## LaSc2LuO6 [R3], lattice parameters set to LaSc2BiO6 values
GGA-PBEsol results
average nearest-neighbor distance ⟨dNN⟩: 2.133 Å
avg. NN distance at the Lu site (6 neighbors): 2.272 Å

## GeSSe, sheet, on the lattice of SnSSe
LDA results
average nearest-neighbor distance ⟨dNN⟩: 2.522 Å
thickness between the outermost atoms: 2.745 Å
avg. NN distance at the Ge site (6 neighbors): 2.534 Å

## SrHfTe6, two-dimensional crystal, under an in-plane biaxial strain of +1%
GGA-PBEsol results
average nearest-neighbor distance ⟨dNN⟩: 3.066 Å
thickness between the outermost atoms: 9.071 Å
shortest center-to-vertex distance in the Te coordination polyhedron: 2.905 Å
largest Te–ligand distance in the first coordination shell: 3.779 Å

## Ru4Pt [P-3m1], (0001) biaxial strain, ε∥ = -3%, ε⊥ = 0
r²SCAN results
average nearest-neighbor distance ⟨dNN⟩: 2.602 Å
shortest center-to-vertex distance in the Pt coordination polyhedron: 2.635 Å
largest Pt–ligand distance in the first coordination shell: 2.873 Å

## Sc3InAl3N7 [I4mm], +6.75% shear deformation between [110] and [001]
GGA-PBEsol results
average nearest-neighbor distance ⟨dNN⟩: 2.044 Å
shortest center-to-vertex distance in the In coordination polyhedron: 2.188 Å
largest In–ligand distance in the first coordination shell: 2.410 Å

## Nb2VN3 [Cm], ε = +3% along [001], all other strain components zero
GGA-PBE results
average nearest-neighbor distance ⟨dNN⟩: 2.176 Å
shortest center-to-vertex distance in the V coordination polyhedron: 2.166 Å
largest V–ligand distance in the first coordination shell: 2.241 Å

## Ti2CuAl [Pmmm], lattice parameters set to Mn2CuAl values
GGA-PBEsol results
average nearest-neighbor distance ⟨dNN⟩: 2.556 Å
avg. NN distance at the Ti site (12 neighbors): 2.599 Å

## SnSi3O8 [C2/m], (010) biaxial strain, ε∥ = +2%, ε⊥ = 0
GGA-PBEsol results
average nearest-neighbor distance ⟨dNN⟩: 1.816 Å
shortest center-to-vertex distance in the O coordination polyhedron: 1.774 Å
largest O–ligand distance in the first coordination shell: 2.014 Å

## LiNO3 (lithium nitrate) [R-3c], ε = +2.25% along [11-20], all other strain components zero
GGA-PBEsol results
average nearest-neighbor distance ⟨dNN⟩: 1.434 Å
shortest center-to-vertex distance in the O coordination polyhedron: 1.261 Å
largest O–ligand distance in the first coordination shell: 1.261 Å

## InGaAl2O6 [Cm], +1% biaxial strain in the (001) plane, other dimensions held
LDA results
average nearest-neighbor distance ⟨dNN⟩: 1.872 Å
shortest center-to-vertex distance in the O coordination polyhedron: 1.748 Å
largest O–ligand distance in the first coordination shell: 2.080 Å

## Ti2Nb2CN3 [Pmmm], +1% uniaxial strain along [010], other dimensions held
GGA-PBEsol results
average nearest-neighbor distance ⟨dNN⟩: 2.154 Å
shortest center-to-vertex distance in the C coordination polyhedron: 2.135 Å
largest C–ligand distance in the first coordination shell: 2.178 Å

## CdSiAs2 (cadmium silicon diarsenide) [I-42d], lattice parameters set to ZnSiAs2 values
r²SCAN results
average nearest-neighbor distance ⟨dNN⟩: 2.351 Å
avg. NN distance at the Cd site (4 neighbors): 2.538 Å

## TiSiO4 (titanium orthosilicate) [I41md], lattice parameters set to GeSiO4 values
GGA-PBE results
average nearest-neighbor distance ⟨dNN⟩: 1.778 Å
avg. NN distance at the Ti site (6 neighbors): 1.923 Å

## CuAu-I ordered InGaAs2, (001) biaxial strain, ε∥ = +1.5%, ε⊥ = 0
GGA-PBE results
average nearest-neighbor distance ⟨dNN⟩: 2.581 Å
shortest center-to-vertex distance in the Ga coordination polyhedron: 2.548 Å
largest Ga–ligand distance in the first coordination shell: 2.548 Å

## SmSbTe [P4/nmm], lattice parameters set to LaSbTe values
GGA-PBE results
average nearest-neighbor distance ⟨dNN⟩: 3.186 Å
avg. NN distance at the Sm site (9 neighbors): 3.377 Å

## C14 Laves phase NbFe2, +1.5% shear deformation between [0001] and [1-100]
GGA-PBE results
average nearest-neighbor distance ⟨dNN⟩: 2.520 Å
shortest center-to-vertex distance in the Fe coordination polyhedron: 2.379 Å
largest Fe–ligand distance in the first coordination shell: 2.421 Å

## Ir2TlPb2 [P-3m1], ε = +2.4% along [0001], all other strain components zero
GGA-PBEsol results
average nearest-neighbor distance ⟨dNN⟩: 2.858 Å
shortest center-to-vertex distance in the Pb coordination polyhedron: 2.857 Å
largest Pb–ligand distance in the first coordination shell: 3.342 Å

## Mn2AsPSe6, sheet
GGA-PBEsol results
average nearest-neighbor distance ⟨dNN⟩: 2.381 Å
thickness between the outermost atoms: 3.260 Å
lattice parameter a: 6.332 Å
mean distance between the Se site and its first-shell neighbors: 2.437 Å

## GaAlB2N4 [P3m1], -4.5% biaxial strain in the (0001) plane, other dimensions held
GGA-PBEsol results
average nearest-neighbor distance ⟨dNN⟩: 1.645 Å
shortest center-to-vertex distance in the Al coordination polyhedron: 1.758 Å
largest Al–ligand distance in the first coordination shell: 1.864 Å

## Au3CuSn4 [P2/m], ε = +3% along [001], all other strain components zero
r²SCAN results
average nearest-neighbor distance ⟨dNN⟩: 2.760 Å
shortest center-to-vertex distance in the Au coordination polyhedron: 2.728 Å
largest Au–ligand distance in the first coordination shell: 3.006 Å

## FeCo2Ni4Au [Pmm2], lattice parameters set to FeCo2Ni4Cu values
GGA-PBEsol results
average nearest-neighbor distance ⟨dNN⟩: 2.410 Å
avg. NN distance at the Au site (12 neighbors): 2.508 Å

## Hf4Zr3Mn [Pmm2], +1.12% shear strain between [001] and [010]
GGA-PBE results
average nearest-neighbor distance ⟨dNN⟩: 3.015 Å
shortest center-to-vertex distance in the Hf coordination polyhedron: 2.930 Å
largest Hf–ligand distance in the first coordination shell: 3.240 Å

## SiAs2O7 [P63/m], lattice parameters set to SiP2O7 values
GGA-PBE results
average nearest-neighbor distance ⟨dNN⟩: 1.702 Å
avg. NN distance at the As site (4 neighbors): 1.695 Å

## V3Au [Pm-3n], lattice parameters set to V3Co values
GGA-PBEsol results
average nearest-neighbor distance ⟨dNN⟩: 2.363 Å
avg. NN distance at the Au site (12 neighbors): 2.566 Å

## PbRu3O8 [C2/m], ε = -3% along [001], all other strain components zero
GGA-PBEsol results
average nearest-neighbor distance ⟨dNN⟩: 1.937 Å
shortest center-to-vertex distance in the O coordination polyhedron: 1.888 Å
largest O–ligand distance in the first coordination shell: 2.328 Å

## Hf2ZrNbN4 [P2/m], (001) biaxial strain, ε∥ = +2.4%, ε⊥ = 0
GGA-PBE results
average nearest-neighbor distance ⟨dNN⟩: 2.278 Å
shortest center-to-vertex distance in the Hf coordination polyhedron: 2.257 Å
largest Hf–ligand distance in the first coordination shell: 2.270 Å

## Na3P (trisodium phosphide) [Fm-3m], lattice parameters set to Na3As values
GGA-PBEsol results
average nearest-neighbor distance ⟨dNN⟩: 3.071 Å
avg. NN distance at the P site (8 neighbors): 3.071 Å

## V3Zn [Pmm2]
GGA-PBEsol results
remark: doubtful
average nearest-neighbor distance ⟨dNN⟩: 2.378 Å

## HfSnS4 [P3m1], (0001) biaxial strain, ε∥ = +2%, ε⊥ = 0
PBE+D3(BJ) results
average nearest-neighbor distance ⟨dNN⟩: 2.578 Å
shortest center-to-vertex distance in the Hf coordination polyhedron: 2.564 Å
largest Hf–ligand distance in the first coordination shell: 2.565 Å

## CdTiO3 (cadmium metatitanate) [Pm-3m], lattice parameters set to CdZrO3 values
r²SCAN results
average nearest-neighbor distance ⟨dNN⟩: 2.222 Å
avg. NN distance at the Ti site (6 neighbors): 2.052 Å

## V6AsN2 [P312], lattice parameters set to V6PN2 values
LDA results
average nearest-neighbor distance ⟨dNN⟩: 1.990 Å
avg. NN distance at the As site (6 neighbors): 2.269 Å

## high quartz (silicon(IV) oxide), (0001) biaxial strain, ε∥ = +3%, ε⊥ = 0
GGA-PBEsol results
average nearest-neighbor distance ⟨dNN⟩: 1.639 Å
shortest center-to-vertex distance in the Si coordination polyhedron: 1.639 Å
largest Si–ligand distance in the first coordination shell: 1.639 Å